First-principles data

HSE gives AuNbN2 (R-3m) a calculated smallest direct gap of 0.747 eV.

HSE predicts that SrSbAsO6 (P312) (+1.5% shear strain between [1-100] and [0001]) has an onset of strong absorption (10 per μm) of 5.903 eV, a reflectance at 589 nm of 7.962 %, a refractive index at 589 nm of 1.786, an extinction coefficient at 589 nm of 0.000, a refractive index at 193 nm of 2.150 and an extinction coefficient at 193 nm of 0.307.

GGA-PBEsol predicts that Mg4IrPdIn2 (P-6m2) (remark: without LO-TO splitting) has a highest zone-center phonon of 299 cm⁻¹.

GW (G0W0@HSE06) gives CuAu-ordered CuInS2 (P-4m2) a calculated smallest direct gap of 1.003 eV and a median energy of the optical transitions of 5.620 eV. In the lab, CuInS2 (I-42d) shows a band gap of 1.53 eV (bulk).